{"formula": "alpha-Al2O3", "sg": "R-3c", "case": "F on O's site next to a vacancy of O, charge 0, spin 1/2, about C1 symmetry", "xc": "HSE", "total spin population on the Al atoms [electrons]": 0.69, "total spin population on the F atoms [electrons]": 0.09, "total spin population on the O atoms [electrons]": 0.23}